First-principles data

1. Ag₂BaF₈Ir (space group P2/m), neutral F vacancy defect (Vac_F) (2-fold site), supercell of 36 atoms: vdW-DF-cx DOS near E_F (about ±0.4 eV) 0.472 states/eV per atom, spin polarization near the Fermi level -29.86 %, net μ_spin per cell 1.947 μ_B, largest atomic spin magnetic moment 0.576 μ_B
2. Cu₂Sc₃Zn (space group P3̄m1), neutral Zn vacancy defect (Vac_Zn), supercell of 36 atoms: DFT-HSE06 DOS near E_F (about ±0.4 eV) 0.547 states/eV per atom